[r2SCAN] tetragonal PtSeO4 (space group I-4, No. 82) (remark: doubtful: two programs disagree under PBEsol): mean distance from the Se site to its 4 nearest neighbours = 1.685 Å